DFT results

crystal; symmetry; method; remark; formation energy [eV/atom]
TaVB4; P6/mmm; RPA@r2SCAN; -; -0.69
Sc6Au4AlIn; I4/mmm; DFT-LDA; doubtful: it includes the strain energy of another functional's geometry; -0.71